Simulation summary

compound  space group  system  method  result
orthorhombic Cu3S3Sb  Pnma  H interstitial  r2SCAN, against HSE06's band edges  donor ionization energy ΔE_D from the conduction band edge 0.92 eV; acceptor ionization energy ΔE_A from the valence band edge 0.72 eV; depth ΔE of the deepest defect level from the closer of E_c and E_v 0.72 eV; H⁺ interstitial formation energy at the valence band edge 0.85 eV
BaCuSi  Pnma  (001) surface  r²SCAN  work function 1.94 eV
monoclinic FeMnSi2  P21  -  r²SCAN  density 6.11 g/cm3; decomposition energy (negative if stable) 37 meV/atom; cohesion energy 4.60 eV/atom; N(E_F) 0.50 per eV per atom
monoclinic FO3SbZn  Cm  -  r2SCAN+rVV10  magnetization M 0.00 Bohr magnetons per atom
orthorhombic Hf2Sc6Zr  Amm2  -  GGA-PBEsol  V/N 22.8 Å³/atom
LiNH2  P-421m  -  vdW-DF3-opt2  calculated minimum direct band gap 3.52 eV
monoclinic GeMn6  C2/m  -  r²SCAN  ΔE_f -0.06 eV/atom
hexagonal AsCa2CuTe  P63/mmc  -  r2SCAN+rVV10  magnetization M 0.00 Bohr magnetons per atom